Calculated properties

1. clean monoclinic WO3(001) surface, etch step *W + *OH + HBr(g) → *W-Br + H2O(g) (HBr turning OH into H2O; once the site has reacted with 1 HBr), 1.08 nm² cell: r²SCAN+rVV10 equilibrium length of the newly formed W-Br bond in the optimized product structure 2.58 angstrom
2. α-cristobalite SiO2(101) with a single-silanol density of 4.9 nm⁻², band of the Hf-N stretch of NH2 bonded to Hf and N (one mode per cell) at the reacting site after the step O-HfCl3* + N2H4 → O-HfCl2(NHNH2)* + HCl (earlier: HfCl4 binds at O-H and loses Cl as HCl), 1.6 nm² cell: PBEsol (remark: not checked against measurements; another conformer than in r2SCAN+rVV10; the product may have lower forms; less sure, as it couples to atoms that were held; rough, from few k-points) absolute IR intensity A per cell (E ∥ surface, both directions summed) 8.0 km/mol
3. amorphous oxide of Ga and Zn in the atomic ratio 5:1, O atom (bonded to 2 Ga and 1 Zn; 3.02 Å from the defect) at interstitial H (charge +1; as a hydroxyl; nearest metals Ga at 2.3 Å, Ga at 2.4 Å, Ga at 2.6 Å, Zn at 2.6 Å and Ga at 3.1 Å): HSE06 on r²SCAN geometries (remark: such values missed their lab check; a learned potential made the glass; the sign means little, as η is near 1) ¹⁷O quadrupole coupling C_Q (eQV_zz/h) 5.30 MHz
4. Ru(Me-amd)2(CO)2 adsorbed on Ru(10-15) precovered with 17.7 Si per nm², 1.69 nm² cell, Me-amd: N,N'-dimethylacetamidinate: optB88-vdW//rev-vdW-DF2 (remark: the same calculation in rev-vdW-DF2 missed its lab check on clean surfaces; the layer is metastable) energy of adsorption (negative = exothermic) -2.58 eV
5. amorphous In2O3, O atom (bonded to 4 In; 2.58 Å from the defect) at interstitial H (charge -1; as a hydroxyl; nearest metals In at 2.5 Å, In at 2.7 Å, In at 2.9 Å, In at 2.9 Å and In at 3.1 Å): r2SCAN (remark: not checked against measurements; a learned potential made the glass; the structure isn't a minimum in HSE06; it may ionize in a larger cell; metals trap two of the electrons, and in HSE06 such forms are almost never as stable as charge +1; without the cell's charged background, about 0.2 eV higher per unit of positive charge; with the core hole its sign may differ) initial-state O 1s core-level binding energy shift relative to the O average in the defect-free film 0.24 eV, initial-state chemical shift of the O 1s XPS binding energy from the same atom's defect-free value -0.13 eV
6. cubic Y2O3 (Ia-3), Ge on Y's site next to Zr on Y's site, charge -2, on the Y site with 6 O at 2.25 to 2.33 Å and the Y site with 6 O at 2.28 Å, atom: Ge with 2 O at 1.99 to 2.04 Å, part of the defect: r2SCAN ground-state Bader charge of Ge 0.18 e
7. gas-phase electron-impact dissociative ionization TaCl5(NH3) + e⁻ → NH3⁺ + TaCl5 + 2e⁻: CCSD(T)//ωB97X-D3(BJ) (remark: not checked against measurements) thermochemical threshold Eth(0 K) 11.36 eV
8. aqueous oxidation of the Ge-Ge bond of GeH3-GeH3 (a cluster model of germanium) by ClO⁻, 3 further explicit waters, etchant at 1 mol/L, one-step oxidation: PBE0-D3(BJ)/SMD//B3LYP-D4 (remark: this method missed its lab check) G(reactant complex) − G(separated reactants) at 25 °C 31.5 kJ mol⁻¹, Gibbs energy of the transition state relative to the separated reactants (2 Ge-O bonds form, Ge-Ge breaks and O-Cl breaks, 25 °C) 115.8 kJ/mol, Gibbs free energy of the product complex relative to the separated reactants at 25 °C -295.2 kJ mol⁻¹
9. O vacancy holding one H in amorphous Ga-Sn oxide (Ga:Sn = 1:1), Fermi level at the conduction band minimum, against ½O2 and ½H2: HSE06 (remark: a learned potential made the glass; not checked against measurements; some of its traps are shallow in r2SCAN, and may ionise in a larger cell; at some sites another trap is over 1 eV lower) standard deviation of the site-dependent formation energy for the charge state q = -1 0.68 eV
10. gold (100) surface, bare before adsorption, with 17.8 × 10¹⁴ H atoms/cm² adsorbed, reaction H(g) → H(surface), 1.34 nm² cell: RPBE//r²SCAN+rVV10 (remark: r2SCAN+rVV10 missed its lab check; a rebuilt layer, which a real surface needn't reach) coverage-averaged reaction energy, 0 → this coverage -1.94 eV
11. otherwise H-saturated Ge(110), reaction GeH3SiH3(g) → GeH3* + SiH3* (dissociative adsorption) at two bonded surface atoms (bare Ge and bare Ge), 1.36 nm² cell: rev-vdW-DF2//r²SCAN+rVV10 (remark: r2SCAN+rVV10 missed its lab check on barriers; a lower path may exist; other bonds change too; the product isn't quite the equation's) barrier for the reverse reaction 0.56 eV
12. RuO4 adsorbed on GaN(0001), with OH on three in four of the top Ga atoms and H2O on the rest, coverage 0.95 per nm², intact: r²SCAN+rVV10 (remark: the slab has an unscreened polarization field; the surface is metastable, as it has a lower form) surface deformation energy 0.06 eV, ΔE_def of the adsorbate 0.03 eV, interaction energy between the deformed adsorbate and the deformed surface -0.56 eV, nonlocal correlation contribution to the adsorption energy (dispersion) -0.24 eV, ΔZPE of adsorption 0.02 eV, maximum harmonic frequency of the adsorbate 982 1/cm
13. amorphous oxide of In and Ga in the atomic ratio 2:1, O atom (bonded to 3 In and 1 Ga at 1.91 to 2.52 Å), defect-free, quenched sample 4: r²SCAN with semicore states (remark: such values missed their lab check; a learned potential made the glass; the sign means little, as η is near 1) ¹⁷O quadrupole coupling C_Q (eQV_zz/h) -3.02 MHz
14. HfO2 (Pca21), F on O's site next to La on Hf's site, charge +1, spin 1/2, on the O site with 3 Hf at a mean 2.10 Å, about C1 symmetry, nucleus: Hf with 7 O at 2.02 to 2.26 Å, 2.1 Å from the atom with the most spin: DD-PBE0 on HSE06 geometries (remark: a lower, rearranged state exists; the electron may be partly the host's own) Voronoi spin population of the atom -0.012 electrons
15. Al0.25Ga0.75N(0001) with an overlayer of Al2O3, N atom (bonded to 3 Ga at 1.86 to 1.88 Å; 0.0 Å from the defect's centre; 1.0 Å into the Al0.25Ga0.75N from the interface at the N face (000-1) of Al0.25Ga0.75N) at an N dangling bond (backed by three Ga) (charge -1; 1.0 Å into the Al0.25Ga0.75N from the interface at the N face (000-1) of Al0.25Ga0.75N) in a stack: PBEsol ΔSCF on HSE06 geometries (remark: atoms' shifts narrowly missed their lab check; one small model of the interface; the glass has partly ordered) N 1s CLS vs. the mean BE in the defect-free Al0.25Ga0.75N interior -1.46 eV, N 1s binding energy shift due to initial-state effects, relative to the line averaged over the Al0.25Ga0.75N interior before the defect is introduced -1.37 eV, screening part of ΔBE(N 1s) vs. avg. BE inside defect-free Al0.25Ga0.75N -0.09 eV
16. BAs (F-43m), in biaxial tension in (100), equal strains in the plane, free along its normal: RPBE average in-plane true stress at 0.8% biaxial strain 2.26 GPa, average in-plane true stress at 2% biaxial strain 5.37 GPa, average in-plane true stress at 4% biaxial strain 9.95 GPa, average in-plane true stress at 6% biaxial strain 13.8 GPa, average in-plane true stress at 8% biaxial strain 17.0 GPa, average in-plane true stress at 10% biaxial strain 19.6 GPa